First-principles data

CuHfSi₂ (P4/nmm, No. 129), (100) facet, 5.5 Å slab / PBEsol / surface energy γ: 2.22 J/m2
Ta2NiGe (P21/m), (010) surface, 3.6 Å film / PET-OMat-S (machine-learned potential) / surface energy γ: 2.08 J/m2
Ta₃C₂ (R-3c, No. 167), (10-11) facet, 9.0 Å slab / TM (remark: doubtful: it includes the strain energy of another functional's geometry) / surface energy γ: 3.76 J/m2
CdS (R3m), (11-20) surface, 8.2 Å film / PET-OMat-S (machine-learned potential) / surface energy γ: 0.32 J/m2
Pb2O3 (P21/c), (001) surface, 3.6 Å film / r2SCAN / surface energy γ: 0.68 J/m2
CoFe₃Mn (Cmmm, No. 65), (100) facet, 7.9 Å slab / HISS (remark: doubtful: it includes the strain energy of another functional's geometry) / surface energy γ: 1.79 J/m2
NiCu2Al2 (Cm), (010) surface, 3.5 Å film / HSE06 (remark: doubtful: it includes the strain energy of another functional's geometry) / surface energy γ: 1.61 J/m2
FeMnBaAs₂ (I-4m2, No. 119), (100) facet, 7.9 Å slab / HSE06 (remark: doubtful: it includes the strain energy of another functional's geometry) / surface energy γ: 0.77 J/m2